{"compound": "MgCdZn2Se4", "space_group": "Pm", "method": "PET-MAD-S 1.6+D3(BJ) (machine-learned potential)", "remark": "without LO-TO splitting", "top zone-centre optical mode [cm-1]": 304}